First-principles data

[PBEsol] MgCoB (P4/nmm), neutral cobalt on the boron site, 24-atom cell: N(E) within ~0.4 eV of EF = 0.534 states/eV per atom, spin polarization near EF = -29.59 %, net spin magnetisation per cell = 2.794 Bohr magnetons, largest atomic spin magnetic moment = 1.400 Bohr magnetons
[r²SCAN] Sc5In2GaN8 (Cm), neutral N vacancy (site 6 of 8), 32-atom cell: avg. 1NN radial relaxation around the defect (+ outward, − inward) = 0.042 Å, maximum host-atom displacement = 0.233 Å